{"formula": "V2ClI5", "sg": "Amm2, no. 38", "xc": "LDA", "calculated band gap [eV]": 0.00}
{"formula": "PbGe3C2", "sg": "P3m1, no. 156", "case": "-2.25% biaxial strain in (11-20), no Poisson relaxation", "xc": "HSE06", "calculated band gap [eV]": 0.00}
{"formula": "PtTi4Al5", "sg": "P4/m, no. 83", "case": "+1.2% uniaxial deformation along [001]", "xc": "vdW-DF-C09", "calculated band gap [eV]": 0.00}
{"formula": "L10 NiFe", "sg": "P4/mmm", "case": "+2.25% uniaxial strain along [110]", "xc": "PBEsol", "calculated band gap [eV]": 0.00}
{"formula": "CdAuF5", "sg": "P-1, no. 2", "case": "(001)-plane biaxial strain: -0.75%", "xc": "CAM-B3LYP", "calculated band gap [eV]": 7.50}
{"formula": "PbMnWO6", "sg": "P312, no. 149", "xc": "vdW-DF-C09", "calculated band gap [eV]": 1.09}
{"formula": "TaNbIr", "sg": "Fmmm", "xc": "LDA", "calculated band gap [eV]": 0.00}
{"formula": "HfZr3Se12", "sg": "Cm, no. 8", "case": "+3% uniaxial deformation along [010], cell otherwise fixed", "xc": "HSE06+D3", "calculated band gap [eV]": 1.39}
{"formula": "Nb8Fe", "sg": "Fmmm, no. 69", "case": "pressure: 8 GPa", "xc": "r²SCAN+rVV10", "calculated band gap [eV]": 0.00}
{"formula": "Cu2CdSiSe2Te2", "sg": "C2, no. 5", "case": "in the unit cell of Cu2CdSiS2Te2", "xc": "HSE06", "calculated band gap [eV]": 1.62}
{"formula": "Ba6Ni5O15", "sg": "R32, no. 155", "xc": "r2SCAN", "calculated band gap [eV]": 0.66}
{"formula": "W3ZrS6Te2", "sg": "Imm2, no. 44", "case": "+2% uniaxial deformation along [001]", "xc": "rVV10", "calculated band gap [eV]": 0.00}
{"formula": "Mo3Ru3AgAl", "sg": "Pmm2, no. 25", "case": "strained +1.5% in shear between [010] and [001]", "xc": "PBEsol", "calculated band gap [eV]": 0.00}
{"formula": "Mg2PbZn2Te5", "sg": "R3m, no. 160", "xc": "r²SCAN0", "calculated band gap [eV]": 2.33}
{"formula": "CH7N7O4", "sg": "Pc", "case": "+0.75% biaxial strain in the (001) plane", "xc": "HSE06+D3", "calculated band gap [eV]": 3.88}
{"formula": "Ba2CaRuSe6", "sg": "I4/m, no. 87", "case": "(001)-plane biaxial strain: -1.2%", "xc": "HSE06", "calculated band gap [eV]": 1.02}
{"formula": "Co3AgAl4", "sg": "P3m1, no. 156", "xc": "v2-sregTM", "calculated band gap [eV]": 0.00}
{"formula": "KRbCd2Ir2Cl12", "sg": "C2, no. 5", "xc": "r2SCAN", "calculated band gap [eV]": 2.56}
{"formula": "Zr2NiPt", "sg": "Pmc21", "xc": "HSE06", "calculated band gap [eV]": 0.00}
{"formula": "CeNi2P2", "sg": "I4/mmm, no. 139", "xc": "LDA", "calculated band gap [eV]": 0.00}
{"formula": "ScPtAgAl", "sg": "F-43m", "xc": "HSE06", "calculated band gap [eV]": 0.00}
{"formula": "Au5Zn3", "sg": "P4/mmm", "case": "+1.5% biaxial strain in the (001) plane", "xc": "PBEsol", "calculated band gap [eV]": 0.00}
{"formula": "Ca2MgNi4Al3", "sg": "P-4m2, no. 115", "case": "+1.6% uniaxial deformation along [001], cell otherwise fixed", "xc": "PBEsol", "calculated band gap [eV]": 0.00}
{"formula": "KS", "sg": "P-62m", "xc": "r2SCAN", "calculated band gap [eV]": 1.82}
{"formula": "BeSiAs2", "sg": "Amm2", "xc": "HSEsol", "calculated band gap [eV]": 0.48}
{"formula": "Mg4CuGa", "sg": "I422, no. 97", "case": "pressure: 4 GPa", "xc": "HSE06", "calculated band gap [eV]": 0.00}
{"formula": "Ca3Sc2O6", "sg": "I4/mmm, no. 139", "case": "in the unit cell of Ca3Al2O6", "xc": "r2SCAN", "calculated band gap [eV]": 3.49}
{"formula": "Pd6SbTe2", "sg": "I4mm, no. 107", "case": "+1% biaxial strain in (001), no Poisson relaxation", "xc": "HSE06", "calculated band gap [eV]": 0.00}
{"formula": "TiRuCoAl", "sg": "Pmmm, no. 47", "xc": "LDA", "calculated band gap [eV]": 0.00}
{"formula": "CaIrPb2", "sg": "Cmcm, no. 63", "xc": "HSEsol", "calculated band gap [eV]": 0.00}
{"formula": "VHf2SeS5", "sg": "Cm, no. 8", "xc": "HSE06", "remark": "doubtful", "calculated band gap [eV]": 0.67}
{"formula": "SrSnZnSb2", "sg": "Cmc2_1, no. 36", "xc": "TPSS", "calculated band gap [eV]": 0.00}